Computed values

| crystal | symmetry | theory | result |
|---|---|---|---|
| AgSc$_3$C | Pm$\bar{3}$m | r2SCAN | plasma energy 2.83 eV; RMS Fermi velocity 3.13 ×10⁵ m/s; product of resistivity and mean free path 20.8 ×10⁻¹⁶ Ω m²; degree of transport spin polarisation -58 % |
| Pu$_2$CaI$_6$ | C2/m | r2SCAN+rVV10 | net magnetic moment μ 0.00 Bohr magnetons per atom |
| Al$_2$Fe$_2$YC | P4/mmm | r2SCAN | rigidity modulus 89.9 GPa; Young's modulus 218 GPa; Poisson's ratio 0.21; D$_{calc}$ 5.21 g/cm^3; B 125 GPa; universal elastic anisotropy (A$_U$) 0.06 |
| Pd$_4$Zr$_3$P$_4$ | Immm | r2SCAN | unscreened Drude plasma energy 2.40 eV; minimum principal-axis bare plasma energy ħω_p,min 2.20 eV; lowest volume plasmon energy E$_p$ 18.07 eV; solar energy absorption of an opaque layer 47 %; visible transmittance T$_{vis}$ at a film thickness of 10 nm 25 %; hyperbolic window width 0.00 eV |
| Pt$_6$MgSb | Fm$\bar{3}$m | r2SCAN | rigidity modulus 61.8 GPa; Young's modulus 169 GPa; Poisson's ratio 0.37; D$_{calc}$ 17.3 g/cm^3; B 212 GPa; universal elastic anisotropy (A$_U$) 0.32 |
| InZn$_3$Ir$_2$Ca$_2$ | Cm | r2SCAN | NN Ir–Zn separation 2.53 angstrom; NN Ir–In separation 2.70 angstrom; NN Ca–Ir separation 2.89 angstrom |
| HfTaMnFe | F-43m | r2SCAN | average Bader volume of Hf 12.8 Å^3; average Bader volume of Ta 15.5 Å^3; average Bader volume of Mn 14.8 Å^3; average Bader volume of Fe 15.5 Å^3 |
| AgNi$_{12}$Sb$_3$ | P4/mmm | r2SCAN | net magnetic moment μ 0.08 Bohr magnetons per atom |
| Pd$_2$Mg$_{10}$La | Fmmm | r2SCAN | dip position in the reflection spectrum 390 nm; dip reflectance 59 % |
| In$_3$Au$_8$ | C2/m | r2SCAN | elastic stiffness C11 141 GPa; elastic stiffness C12 112 GPa; elastic stiffness C13 105 GPa; elastic stiffness C22 141 GPa; elastic stiffness C23 122 GPa; elastic stiffness C33 120 GPa |
| HfCo$_2$Si | Cmcm | r2SCAN | elastic stiffness C11 263 GPa; elastic stiffness C12 155 GPa; elastic stiffness C13 97.7 GPa; elastic stiffness C22 288 GPa; elastic stiffness C23 71.4 GPa; elastic stiffness C33 376 GPa |
| Mo$_3$W | P2/m | r2SCAN | elastic stiffness C46 24.9 GPa |
| C$_6$H$_9$IS$_3$ | P$\bar{1}$ | r2SCAN+rVV10 | average Bader volume of C 11.4 Å^3; average Bader volume of H 6.3 Å^3; average Bader volume of S 25.3 Å^3; average Bader volume of I 52.8 Å^3 |
| RaSr2O3 | P-3m1 | r2SCAN | electron effective mass 0.55 mₑ |
| PuNp$_2$K$_2$S$_6$ | C2/m | r2SCAN+rVV10 | volume 28.7 Å^3/atom |
| Al$_2$RhBa | Cmcm | r2SCAN | interband part of Im ε(ω) at a photon energy of 3 eV 7.1; interband part of Im ε(ω) at a photon energy of 5 eV 5.7 |